First-principles data

NbVO5 [Pnma] by r2SCAN meta-GGA -> volumetric mass density 3.22 g/cm³, energy relative to competing phases -41 meV/atom, atomisation energy per atom 6.31 eV per atom
Bi2FeGaO6 [P1] by HSE06 hybrid DFT -> max. atomic moment 3.79 μB, μ_0M_s 0.00 T, energy of the lowest non-ferromagnetic order relative to the ferromagnetic state -67 meV per magnetic atom